Simulation summary

orthorhombic Pb3ZrTi2O9 in Cmm2, neutral zirconium-on-titanium antisite defect (Zr_Ti), 30-atom cell, from the pure elements | MACE-MPA-0 (machine-learned potential) | formation energy: -0.28 eV
tetragonal LuSi2TaO8 in I-4, neutral silicon monovacancy (V_Si) (site 1 of 2), 24-atom cell, from the pure elements | WC (remark: doubtful: it includes the strain energy of another functional's geometry) | formation energy: 12.96 eV
hexagonal TaSnS2 in P63/mmc, neutral tin monovacancy (V_Sn), 32-atom cell, from the pure elements | PW91 (remark: doubtful: it includes the strain energy of another functional's geometry) | formation energy: 0.57 eV
rhombohedral InGaZnO4 in R3m, neutral indium monovacancy (V_In), 28-atom cell, from the pure elements | MACE-MPA-0 (machine-learned potential) | formation energy: 7.80 eV